Calculated properties

harmonic transition-state theory on r2SCAN+rVV10//rev-vdW-DF2 gives the reaction Ir(EtCp)(cod)* → Ir(cyclo[C(CH2CH2)CHCHCHCH])(cod)* + H* on Ir(100) (cod: 1,5-cyclooctadiene) (remark: the same calculation in rev-vdW-DF2 missed its lab check on barriers) a log₁₀ of the forward rate constant kf (s⁻¹) at 200 °C of 9.9, a log₁₀ of the forward rate constant kf (s⁻¹) at 300 °C of 10.4, a log₁₀ of the forward rate constant kf (s⁻¹) at 400 °C of 10.7 and a log10 γ at 300 °C, γ = reaction probability per gas-surface collision of 0.0.
harmonic transition-state theory on optB88-vdW//rev-vdW-DF2 gives the reaction Rh(EtCp)(CO)2* → Rh(EtCp)(CO)* + CO* on Rh(111) precovered with 5.7 NH per nm² (1.57 nm² cell) (remark: the same calculation in rev-vdW-DF2 missed its lab check on clean surfaces' barriers; may be too fast, as any rise to the separated fragments isn't counted) a log₁₀ of the forward rate constant kf (s⁻¹) at 200 °C of 11.0, a log₁₀ of the forward rate constant kf (s⁻¹) at 300 °C of 11.3, a log₁₀ of the forward rate constant kf (s⁻¹) at 400 °C of 11.6 and a log10 of the reactive sticking coefficient at 300 °C, neglecting site blocking by the layer of 0.0.
harmonic transition-state theory on RPBE//rev-vdW-DF2 gives the decomposition SiF₃N(CH₃)₂* → N(CH₃)₂* + SiF₃* on Si/Ti-terminated C54-structured TiSi₂(131) (axes a < b < c) (remark: DFT didn't follow the whole path) a log₁₀ of the forward rate constant kf (s⁻¹) at 200 °C of 7.7, a log₁₀ of the forward rate constant kf (s⁻¹) at 300 °C of 8.5, a log₁₀ of the forward rate constant kf (s⁻¹) at 400 °C of 9.0, a log10(k_rev/s⁻¹) at 300 °C, per site at unit coverages of 0.6 and a log10 γ at 300 °C, γ = reaction probability per gas-surface collision of -9.4.
harmonic transition-state theory on RPBE//rev-vdW-DF2 predicts that the reaction SiH3CH3* → SiH2CH3* + H* on Si-terminated tetragonal MoSi2(112) precovered with 16.9 Si per nm² (1.24 nm² cell) (remark: the surface itself rearranges; the layer rearranges into a lower form than its reference; the layer has a lower arrangement that the search missed; counts from the reactant's rearranged layer; the reactant is unbound in this method, so this means little) has a log₁₀ of the forward rate constant kf (s⁻¹) at 200 °C of 7.3, a log₁₀ of the forward rate constant kf (s⁻¹) at 300 °C of 8.1 and a log₁₀ of the forward rate constant kf (s⁻¹) at 400 °C of 8.7.
harmonic transition-state theory on r2SCAN+rVV10//rev-vdW-DF2 predicts that the reaction Hf(N(CH3)2)3* → Hf(N(CH3)2)2* + N(CH3)2* on Si-terminated HfSi(210) (axes b < c < a) (remark: the same calculation in rev-vdW-DF2 missed its lab check on barriers; the saddle has no imaginary mode on a rigid slab) has a log₁₀ of the forward rate constant kf (s⁻¹) at 200 °C of -2.6, a log₁₀ of the forward rate constant kf (s⁻¹) at 300 °C of 0.3, a log₁₀ of the forward rate constant kf (s⁻¹) at 400 °C of 2.4 and a log10(k_rev/s⁻¹) at 300 °C, per site at unit coverages of 7.5.
harmonic transition-state theory on rev-vdW-DF2 gives the reaction N2H4* → 2 NH2* on Ru(0001) precovered with 1.3 chd per nm² (1.59 nm² cell, chd: 1,3-cyclohexadiene) (remark: this method missed its lab check on clean surfaces' barriers; the search may have missed a lower arrangement of the layer) a log₁₀ of the forward rate constant kf (s⁻¹) at 200 °C of 10.4, a log₁₀ of the forward rate constant kf (s⁻¹) at 300 °C of 10.9, a log₁₀ of the forward rate constant kf (s⁻¹) at 400 °C of 11.3 and a log10(k_rev/s⁻¹) at 300 °C, per site at unit coverages of -5.4.
harmonic transition-state theory on r2SCAN+rVV10//rev-vdW-DF2 gives the elementary step COH* → CO* + H* on D0₂₃-type ZrAl₃(110) with Al termination (remark: the same calculation in rev-vdW-DF2 missed its lab check on barriers) a log₁₀ of the forward rate constant kf (s⁻¹) at 200 °C of 8.1, a log₁₀ of the forward rate constant kf (s⁻¹) at 300 °C of 9.0, a log₁₀ of the forward rate constant kf (s⁻¹) at 400 °C of 9.6 and a log10(k_rev/s⁻¹) at 300 °C, per site at unit coverages of -1.0.
harmonic transition-state theory on optB88-vdW//rev-vdW-DF2 gives CH₃N(C)CHCO* dissociation into CH₃N(C)CH* and CO* on Co(0001) (remark: the same calculation in rev-vdW-DF2 missed its lab check on barriers) a log₁₀ of the forward rate constant kf (s⁻¹) at 200 °C of 5.9, a log₁₀ of the forward rate constant kf (s⁻¹) at 300 °C of 7.2, a log₁₀ of the forward rate constant kf (s⁻¹) at 400 °C of 8.1 and a log10(k_rev/s⁻¹) at 300 °C, per site at unit coverages of 4.9.
harmonic transition-state theory on r2SCAN+rVV10//rev-vdW-DF2 predicts that the H-abstraction step of adsorbed Mo((CH₃)₃CN)2(N(CH₃)₂)2 on Mo(321) at an B areal density of 16.2 nm⁻², yielding Mo(CH₃C(CH₂)(CH₃)N)((CH₃)₃CN)(N(CH₃)₂)2* and H* (1.67 nm² cell) (remark: the same calculation in rev-vdW-DF2 missed its lab check on clean surfaces' barriers; an adsorbed state may be short-lived; the barrier may be far too high, as the path may not begin at the reactant's lowest pose; may be too fast, as any rise to the separated fragments isn't counted) has a log₁₀ of the forward rate constant kf (s⁻¹) at 200 °C of -0.1, a log₁₀ of the forward rate constant kf (s⁻¹) at 300 °C of 2.2 and a log₁₀ of the forward rate constant kf (s⁻¹) at 400 °C of 3.9.
harmonic transition-state theory on optB88-vdW//rev-vdW-DF2 predicts that the dissociation of adsorbed CH₂NH₂ into adsorbed CHNH₂ and H on Pt(111) (remark: the same calculation in rev-vdW-DF2 missed its lab check on barriers) has a log₁₀ of the forward rate constant kf (s⁻¹) at 200 °C of 4.0, a log₁₀ of the forward rate constant kf (s⁻¹) at 300 °C of 5.5, a log₁₀ of the forward rate constant kf (s⁻¹) at 400 °C of 6.6 and a log10(k_rev/s⁻¹) at 300 °C, per site at unit coverages of 5.7.
harmonic transition-state theory on RPBE//rev-vdW-DF2 gives the decomposition of SiF₂N(CH₃)₂* into SiFN(CH₃)₂* and F* over Ni/Si-terminated NiSi(010) (lattice constants ordered b < a < c) a log₁₀ of the forward rate constant kf (s⁻¹) at 200 °C of 7.0, a log₁₀ of the forward rate constant kf (s⁻¹) at 300 °C of 8.0, a log₁₀ of the forward rate constant kf (s⁻¹) at 400 °C of 8.7 and a log10(k_rev/s⁻¹) at 300 °C, per site at unit coverages of 3.2.
harmonic transition-state theory on rev-vdW-DF2 gives the elementary step tmeda* → CH₃N(CH₃)CH₂CHN(CH₃)CH₃* + H* on the Co/Si-terminated (110) surface of CoSi₂ (tmeda: tetramethylethylenediamine) (remark: this method missed its lab check on barriers) a log₁₀ of the forward rate constant kf (s⁻¹) at 200 °C of 6.4, a log₁₀ of the forward rate constant kf (s⁻¹) at 300 °C of 7.8, a log₁₀ of the forward rate constant kf (s⁻¹) at 400 °C of 8.8, a log10(k_rev/s⁻¹) at 300 °C, per site at unit coverages of 4.1 and a log10 γ at 300 °C, γ = reaction probability per gas-surface collision of -0.1.